- H-terminated Si(100)-(2×1), one H per dimer atom, etch step (*Ge)(*Si)(*SiH)SiF + HF(g) → (*Si)(*SiH)SiF2 + *GeH (HF breaking the Si-Ge back bond; Ge in place of one of the site's Si neighbours), 1.18 nm² surface cell: HSE06-D3(BJ)//r2SCAN+rVV10 (remark: not checked against measurements) adsorption energy before reaction (negative if bound) -0.32 eV, ΔE from the separated reactants to the product -0.50 eV
- α-cristobalite SiO2(101) with 4.9 single silanols per nm², etch step (*O)2SiF2 + HCOOH(g) → (*O)SiF2(OCHO) + *OH (HCOOH breaking the Si-O back bond; once the site has reacted with 1 HF), 1.63 nm² cell: rev-vdW-DF2//r2SCAN+rVV10 (remark: not checked against measurements) reactant adsorption energy (negative if bound) -0.62 eV, reaction energy ΔE$_r$ (product relative to isolated reactants) 0.09 eV, reaction energy at the most favourable site found (product relative to separated reactants) -0.04 eV
- clean Si(001)-2x1, Ge top layer, reaction Si2H6(g) → Si2H5* + H* (dissociative adsorption) at the two atoms of one dimer (bare Ge and bare Ge), 2.36 nm² surface cell: HSE06-D3(BJ)//r2SCAN+rVV10 (remark: not checked against measurements) adsorption energy before reaction (negative if bound) -0.75 eV, ΔE$_{rxn}$ from the separated reactants to the product -2.01 eV